[r2SCAN with HSE06 band edges] Mo3Si gate electrode on ZrO2 (remark: a learned potential made the glass; doubtful): hole barrier = 3.742 eV